ωB97X-D3(BJ) gives gaseous NiMe2(cod)⁻ (doublet, anion of: (1,5-cyclooctadiene)dimethylnickel) a shortest Ni-C distance (center to ligand) of 1.996 Å, a longest Ni-C distance (center to ligand) of 2.441 Å, a C-Ni-C angle of 103 degrees, a smallest C-Ni-cod angle of 122 degrees and a largest C-Ni-cod angle of 123 degrees.